Simulation summary

compound & system & functional & remark & effective dielectric constant perpendicular to the film plane over a ±1 MV/cm field range & field-induced polarization perpendicular to the film at 1 MV/cm [μC/cm2] & dielectric energy storage density under a field of 1 MV/cm perpendicular to the film [J/cm³] \\
\hline
LaAlO$_{3}$ with the perovskite structure & (111) film at 0% biaxial strain, space group Imma, pseudocubic axes a ≤ b ≤ c, single domain at 0 K and fixed strain & DFT (LDA) & not checked against measurements & 24.4 & 2.07 & 1.04 \\